DFT results

Ca$_{3}$ScAlSiS$_{8}$ (space group No. 7) | r²SCAN+U, scaled to measurement | Mn²⁺ emission energy (r2SCAN+U): 1.61 eV
CaZnSiO4 (space group Pnma), ion: Mn2+ | r²SCAN+U, scaled to measurement | Mn²⁺ emission energy (r2SCAN+U): 1.86 eV
SrAs$_{2}$O$_{6}$ (space group No. 193), ion: Mn2+, site: Sr | r²SCAN+U, scaled to measurement | Mn²⁺ emission energy (r2SCAN+U): 2.34 eV
MgHf(BO$_{3}$)$_{2}$ (space group No. 148) | r²SCAN+U, scaled to measurement | Mn²⁺ emission energy (r2SCAN+U): 1.96 eV